DFT results

hydroxylated monoclinic HfO2(001), with 7.6 bridging OH per nm², C atom (bonded to 2 C and N) of intact adsorbed aniline, coverage 0.95 per nm²
functional: PBEsol ΔSCF on r²SCAN+rVV10 geometries
remark: its lab check passed, but had no case like this
C 1s core ionization energy (relative to the vacuum level of the surface with no adsorbate, calibrated using one experimental peak): 291.11 eV

SiO2(101) (α-cristobalite, OSiMe3: 2.4 nm⁻², OH: 2.4 nm⁻²), C atom (in a molecule with no bond to the surface; bonded to 4 C; one of 2 alike) of intact adsorbed 2,2,6,6-tetramethyl-3,5-heptanedione (enol), coverage = 0.61/nm2
functional: r²SCAN ΔSCF on r²SCAN+rVV10 geometries
remark: its lab check passed, but had no case like this; one of several forms of this termination
C 1s core ionization energy (relative to the vacuum level of the surface with no adsorbate, calibrated using one experimental peak): 290.50 eV